DFT results

## a single Ru adatom on two layers of pseudomorphic Ni on Cu(100)
RPBE results
remark: not checked against measurements; the added element's arrangement is assumed
hopping diffusion barrier in the easiest direction: 0.817 eV
barrier for exchange with a surface atom: 0.637 eV

## Mo monomer on W(110) with a quarter of the first-layer atoms replaced by Ni
r2SCAN+rVV10 results
remark: not checked against measurements; the added element's arrangement is assumed
hopping diffusion barrier in the easiest direction: 1.276 eV
barrier for exchange with a surface atom: 1.588 eV

## a single Cu adatom on Ru(0001) with Zr in a quarter of its top layer
GGA-PBEsol results
remark: not checked against measurements; the added element's arrangement is assumed
hopping diffusion barrier in the easiest direction: 0.696 eV

## Ru/Ru(1 ML)/Ir(111) with the overlayer pseudomorphic, single adatom
GGA-PBEsol results
remark: not checked against measurements; the added element's arrangement is assumed
hopping diffusion barrier in the easiest direction: 0.576 eV